Calculated properties

When the gas-phase dissociation Al(nBu)Cl2 → AlCl2 + nBu is calculated with PBE0-D3(BJ)//ωB97X-D3(BJ) (remark: not checked against measurements), the bond dissociation energy at 0 K is 3.29 eV.
When N$_2$O⁺ → O⁺ + N$_2$ in the gas phase (parent molecule: nitrous oxide) is calculated with ωB97M-V//ωB97X-D3(BJ) (remark: not checked against measurements), the dissociation energy at 0 K is 2.70 eV.
When a Zn atom (bonded to 4 O; 2.95 Å from the defect) at an O vacancy (charge +2; the missing O was bonded to 1 In, 1 Ga and 1 Zn; nearest metals In at 2.1 Å, Zn at 2.2 Å, Ga at 2.4 Å, Zn at 2.9 Å and Zn at 3.0 Å) in non-crystalline InGaZnO$_4$ is calculated with LAK on r2SCAN geometries (remark: such values missed their lab check; a learned potential made the glass), the quadrupole coupling C_Q of ⁶⁷Zn is 23.3 MHz.
We ran PBEsol on aluminum at the coincidence boundary joining the (110) planes of molybdenum and body-centred cubic tantalum (one solute atom per 0.63 nm², with Ta strained 1.1% and 1.1% to fit a 9:8 surface-cell match at 19.5° rotation) (remark: the same calculation in r2SCAN missed its lab check; an idealized interface, with no sites tried inside the Ta; an atom of the conductor has entered the other material) and found that its Rice-Wang change in the work of separation per solute atom (negative if embrittling) (solute on the Mo fracture surface) is -1.15 eV.
We ran r2SCAN on one N atom replacing one O atom in amorphous In-Ga-Zn oxide (In:Ga:Zn atomic ratio 2:2:1) (oxygen position formerly bound to one zinc (1.91 Å) and three indium atoms (2.14, 2.18, 2.25 Å)) (remark: a learned potential made the glass; not checked against measurements, and a related check on crystals missed; a single hole may be bound too weakly; one site in one model) and found that its effective correlation energy U is 0.31 eV.
When a vacancy of Si in diamond cubic Si (space group Fd-3m) (net spin 1 μB at charge -1 and 0 μB at charge -2) is calculated with DD-r2SCAN (remark: the spin is unsure), the transition level above valence band (-1/-2) is 0.95 eV and the transition level below conduction band (-1/-2) is 0.20 eV.
When a vacancy of C next to interstitial H in 4H-SiC (space group P63mc) (4H polytype, charge 0, Cs symmetry, local vibrational mode: the 2nd highest of 2) is calculated with RPBE at r2SCAN's lattice (remark: may lie within the host's longitudinal optical band), the harmonic wavenumber (96-site cell, one k-point) is 1003 cm-1.
We ran r2SCAN on interstitial O in amorphous Ga-Zn oxide (Ga:Zn = 5:1) (charge -2, as an oxide ion, with O bonded to Ga at 1.84 Å, Ga at 1.98 Å, Ga at 2.02 Å) (remark: a learned potential made the glass) and found that its highest harmonic wavenumber of the defect's atoms, with the host held is 663 cm-1 and its Bader charge of that O is -1.35 e.